Simulation summary

Crystal  Symmetry  System  Functional  Remark  Result
LiIn5S4Se4  No. 111  -2% uniaxial deformation along [110]  PET-OMAD-S (machine-learned potential)  -  strain energy Es 1.869 meV/atom; uniaxial normal stress (compression negative) -1.177 GPa
cesium diuranate (Cs2U2O7)  No. 12  ε_biax = +2.25% in the (001) plane  r2SCAN  -  strain energy Es 11.10 meV/atom; average of the two in-plane principal stresses (tension taken as positive) 3.862 GPa
rhombohedral lanthanum cobalt oxide  -  under biaxial strain of +1% in the (0001) plane, other dimensions fixed  PET-OMat-S (machine-learned potential)  -  strain energy Es 1.395 meV/atom; average of the two in-plane principal stresses (tension taken as positive) 1.935 GPa
Ga6NP5  No. 156  ε_biax = -1% in the (0001) plane  GFN1-xTB (tight binding)  -  strain energy Es 2.085 meV/atom; average of the two in-plane principal stresses (tension taken as positive) -1.624 GPa
Fe2PtAu3Ir2  Pmmm  +0.8% biaxial strain in the (010) plane  MACE-MPA-0 (machine-learned potential)  -  strain energy Es 1.195 meV/atom; average of the two in-plane principal stresses (tension taken as positive) 1.510 GPa
Ag6Ge2O7  No. 4  +2% [001] uniaxial strain, lateral dimensions fixed  r2SCAN  -  strain energy Es 1.420 meV/atom; uniaxial normal stress (compression negative) 1.534 GPa
Co2Ni3Si10  No. 71  ε_biax = +2.4% in the (001) plane  GFN1-xTB (tight binding)  -  strain energy Es 7.052 meV/atom; average of the two in-plane principal stresses (tension taken as positive) 3.155 GPa
tungstic oxide (WO3)  No. 129  shear strain of +1.5% between the [001] and [100] directions  optB86b-vdW  -  strain energy Es 0.593 meV/atom; shear stress component 0.884 GPa
Ta3O8  Pmma  -1.5% uniaxial strain along [010]  SevenNet-l3i5 (machine-learned potential)  -  strain energy Es 4.447 meV/atom; uniaxial normal stress (compression negative) -6.383 GPa
Sc3AlN4  P2/m  +1.5% biaxial strain in the (100) plane  r2SCAN  -  strain energy Es 6.514 meV/atom; average of the two in-plane principal stresses (tension taken as positive) 6.620 GPa
In7GaP2As6  No. 25  ε_biax = +1% in the (001) plane  GAM  -  strain energy Es 1.236 meV/atom; average of the two in-plane principal stresses (tension taken as positive) 0.681 GPa
carbon dioxide-III  No. 64  ε_biax = +0.75% in the (010) plane  PBEsol+D3  -  strain energy Es 0.095 meV/atom; average of the two in-plane principal stresses (tension taken as positive) 0.152 GPa
PbSn2Se3  No. 71  ε_biax = +1.5% in the (001) plane  HSE06  -  strain energy Es 2.735 meV/atom; average of the two in-plane principal stresses (tension taken as positive) 1.385 GPa
Ga3Al4P6As  No. 160  ε_biax = +2.4% in the (0001) plane  r2SCAN  -  strain energy Es 14.12 meV/atom; average of the two in-plane principal stresses (tension taken as positive) 4.454 GPa
La6TiNbBi10  P-31m  -0.5% biaxial strain in the (0001) plane  PBEsol  doubtful  strain energy Es 0.471 meV/atom
LaYAg3Zn  Cm  -2% biaxial strain in the (100) plane  SevenNet-l3i5 (machine-learned potential)  -  strain energy Es 3.467 meV/atom; average of the two in-plane principal stresses (tension taken as positive) -1.244 GPa